At the r²SCAN ΔSCF on r²SCAN+rVV10 geometries level, a Cl atom (in BCl2; bonded to B, and to Al of the surface; one of 2 alike) of reacted BCl3 (split into BCl2 (on Al and O) and Cl (on Al)) on bare α-Al2O3(0001) (coverage 0.73 per nm²) (remark: not checked against measurements; other products may be lower) shows a Cl 2p3/2 binding energy shift relative to Cl bonded to B in gas-phase BCl3 of -1.96 eV, a Cl 2p3/2 XPS shift due to initial-state effects, relative to B-bound Cl in BCl3 vapor of -0.62 eV and a screening contribution to the Cl 2p3/2 binding energy shift with respect to Cl bound to B in gaseous BCl3 of -1.34 eV. At the r²SCAN ΔSCF on r²SCAN+rVV10 geometries level, a Cl atom (in Cl3Ta; bonded to Ta, and to 2 Mo of the surface) of reacted TaCl5 (split into Cl3Ta (on Mo) and 2 × Cl (on Mo)) on bare Mo(110) (coverage 0.89 per nm²) (remark: not checked against measurements; other products may be lower) shows a core-level shift (CLS) of Cl 2p3/2, after addition of the surface's pre-adsorption work function, with respect to the mean over the distinct Cl atoms bound to Ta in the free TaCl5 molecule of -1.83 eV, an initial-state part of the Cl 2p3/2 shift (relative to Cl bonded to Ta in gaseous TaCl5, the mean over its unlike such atoms, after adding the adsorbate-free surface's work function) of 0.77 eV and a final-state (screening) part of the Cl 2p3/2 shift (relative to Cl bonded to Ta in gaseous TaCl5, the mean over its unlike such atoms, after adding the adsorbate-free surface's work function) of -2.60 eV. According to PBEsol ΔSCF on r²SCAN+rVV10 geometries, a Cl atom (bonded to Si; one of 5 alike) of intact adsorbed Si2Cl6 on clean NiSi(010) (Pnma setting, b the shortest axis) (adsorbate coverage of 0.89 per nm²) (remark: not checked against measurements; the thin slab distorts; the surface is metastable, as it has a lower form; at best metastable, as a reacted form is lower; a charge-transfer final state, so the main line may lie higher) has a Cl 2p3/2 CLS vs. Si-bonded Cl in gas-phase Si2Cl6 (WF of the adsorbate-free surface added) of -1.12 eV. According to PBEsol ΔSCF on r²SCAN+rVV10 geometries, a Cl atom (bonded to 2 Ir of the surface) of reacted SiCl4 (split into Cl3Si (on Ir and O) and Cl (on Ir)) on Ir(111) slab with a p(2×2) array of O adatoms in threefold fcc positions (¼ monolayer) (adsorbate coverage of 0.98 per nm²) (remark: not checked against measurements; other products may be lower) has a Cl 2p3/2 CLS vs. Si-bonded Cl in gas-phase SiCl4 (WF of the adsorbate-free surface added) of -2.72 eV. According to HSE06 ΔSCF on r²SCAN+rVV10 geometries, a Cl atom (in ClMoO2; bonded to Mo; accepting an H bond from O) of the adsorbed product of the step O-H* + MoO2Cl2 → O-MoO2Cl* + HCl on amorphous HfO2 bearing 6.7 OH groups per square nanometer (adsorbate coverage of 0.84 per nm²) (remark: not checked against measurements; one small patch, and a learned potential made the glass; the product may have lower forms) has a Cl 2p3/2 binding energy shift relative to Cl bonded to Mo in gas-phase MoO2Cl2 of -3.32 eV. At the PBEsol ΔSCF on r²SCAN+rVV10 geometries level, a Cl atom (in Cl3Hf; bonded to Hf; one of 3 alike) of the adsorbed product of the step O-H* + HfCl4 → O-HfCl3* + HCl on dehydrated amorphous SiO2 with strained, exposed Si sites and 1.4 free OH/nm² (adsorbate coverage of 0.69 per nm²) (remark: not checked against measurements; one small patch, and a learned potential made the glass; the surface is metastable, as it has a lower form; the product may have lower forms) shows a Cl 2p3/2 binding energy shift relative to Cl bonded to Hf in gas-phase HfCl4 of -0.80 eV. According to PBEsol ΔSCF on r²SCAN+rVV10 geometries, a Cl atom (in BCl2; bonded to B, and to Ru of the surface; one of 2 alike) of reacted BCl3 (split into BCl2 (on Ru) and Cl (on Ru)) on clean Ru(0001) surface (adsorbate coverage of 0.99 per nm²) (remark: not checked against measurements; other products may be lower) has a Cl 2p3/2 CLS vs. B-bonded Cl in gas-phase BCl3 (WF of the adsorbate-free surface added) of -2.53 eV. According to r²SCAN ΔSCF on r²SCAN+rVV10 geometries, a Cl atom (bonded to W, and to Ru of the surface; Cl-W 2.32 Å, Cl-surface Ru 2.41 Å) of intact adsorbed WOCl4 on bare RuAl(110) (coverage 1.00 per nm²) (remark: not checked against measurements; at best metastable, as a reacted form is lower) has a Cl 2p3/2 CLS vs. W-bonded Cl in gas-phase WOCl4 (WF of the adsorbate-free surface added) of -2.07 eV, a Cl 2p3/2 XPS shift due to initial-state effects, relative to W-bound Cl in WOCl4 vapor, after adding the work function of the surface without adsorbate of 0.41 eV and a final-state component ΔE_final of the Cl 2p3/2 shift from Cl bonded to W in WOCl4 gas, after addition of the work function of the surface without adsorbate of -2.48 eV.